## gaseous PtBr(CO)2⁺, singlet, cation of: bromodicarbonylplatinum
ωB97X-D3(BJ) results
Pt-Br distance: 2.314 Å
shortest Pt-C distance (center to ligand): 1.848 Å
longest Pt-C distance (center to ligand): 1.978 Å
smallest Br-Pt-C angle: 96 degrees
largest Br-Pt-C angle: 171 degrees
C-Pt-C angle: 94 degrees

## gaseous PtBr4
PBE0-D3(BJ) results
remark: a ground state's spin is unsure
Pt-Br distance (centre to ligand): 2.366 Å
intrinsic atomic orbital charge on the central Pt: 0.77 e
Bader charge on the central Pt: 0.63 e